{"formula": "CoPt2PdSi4", "sg": "Pm", "xc": "SevenNet-l3i5 (machine-learned potential)", "remark": "without LO-TO splitting", "highest phonon wavenumber at q = 0 (without LO–TO splitting) [cm⁻¹]": 394}
{"formula": "In5GaSb3As3", "sg": "Cm", "xc": "MACE-MPA-0 (machine-learned potential)", "remark": "without LO-TO splitting", "highest phonon wavenumber at q = 0 (without LO–TO splitting) [cm⁻¹]": 204}
{"formula": "C2Cl4N3P", "sg": "Cmcm", "xc": "LDA", "remark": "without LO-TO splitting", "highest phonon wavenumber at q = 0 (without LO–TO splitting) [cm⁻¹]": 1561}
{"formula": "WMo2NbSe8", "sg": "P3m1", "xc": "rVV10", "remark": "without LO-TO splitting", "highest phonon wavenumber at q = 0 (without LO–TO splitting) [cm⁻¹]": 323}
{"formula": "Nb2RuCu3", "sg": "P6_3/mmc", "xc": "HSE", "remark": "without LO-TO splitting", "highest phonon wavenumber at q = 0 (without LO–TO splitting) [cm⁻¹]": 349}
{"formula": "ScInGe", "sg": "Cmcm", "xc": "GGA-PBEsol", "remark": "without LO-TO splitting", "highest phonon wavenumber at q = 0 (without LO–TO splitting) [cm⁻¹]": 226}
{"formula": "B3P2As", "sg": "Pmm2", "case": "at 4 GPa", "xc": "GGA-PBEsol", "remark": "without LO-TO splitting", "highest phonon wavenumber at q = 0 (without LO–TO splitting) [cm⁻¹]": 815}
{"formula": "PdCoSn6", "sg": "R-3", "xc": "GGA-PBEsol", "remark": "without LO-TO splitting", "highest phonon wavenumber at q = 0 (without LO–TO splitting) [cm⁻¹]": 245}
{"formula": "Ti2CoAl5", "sg": "P4/mmm", "xc": "GGA-PBEsol", "remark": "without LO-TO splitting", "highest phonon wavenumber at q = 0 (without LO–TO splitting) [cm⁻¹]": 394}
{"formula": "CdGeCl6", "sg": "R-3", "xc": "SevenNet-0+D3(BJ) (machine-learned potential)", "remark": "without LO-TO splitting", "highest phonon wavenumber at q = 0 (without LO–TO splitting) [cm⁻¹]": 320}
{"formula": "NaZnSeH", "sg": "R-3m", "xc": "PET-OMAD-S (machine-learned potential)", "remark": "without LO-TO splitting", "highest phonon wavenumber at q = 0 (without LO–TO splitting) [cm⁻¹]": 1599}
{"formula": "Rb2SiH5F", "sg": "I4mm", "xc": "GGA-PBEsol", "remark": "without LO-TO splitting", "highest phonon wavenumber at q = 0 (without LO–TO splitting) [cm⁻¹]": 1776}
{"formula": "CuSiSbS", "sg": "R3m", "xc": "MACE-MPA-0+D3(BJ) (machine-learned potential)", "remark": "without LO-TO splitting", "highest phonon wavenumber at q = 0 (without LO–TO splitting) [cm⁻¹]": 448}
{"formula": "CdHgSn2S4", "sg": "I-42m", "xc": "MACE-MPA-0 (machine-learned potential)", "remark": "without LO-TO splitting", "highest phonon wavenumber at q = 0 (without LO–TO splitting) [cm⁻¹]": 229}
{"formula": "SrPdO3", "sg": "P6_3/mmc", "xc": "GGA-PBEsol", "remark": "without LO-TO splitting", "highest phonon wavenumber at q = 0 (without LO–TO splitting) [cm⁻¹]": 621}
{"formula": "RhCo2Ni", "sg": "Pmm2", "xc": "GGA-PBEsol", "remark": "without LO-TO splitting", "highest phonon wavenumber at q = 0 (without LO–TO splitting) [cm⁻¹]": 289}